Task: estimate the rVV10+SOC result for MnIrO4 (P21).
Answer: computed band gap Eg 0.00 eV